Simulation summary

c-boron nitride, Ti_i center, uncharged / DFT (r2SCAN) / smallest eigenvalue of the on-site force-constant matrix of Ti 44.9 eV/Å² / intermediate principal on-site spring constant k_mid of titanium 44.9 eV/Å² / largest eigenvalue of the on-site force-constant matrix of Ti 88.4 eV/Å²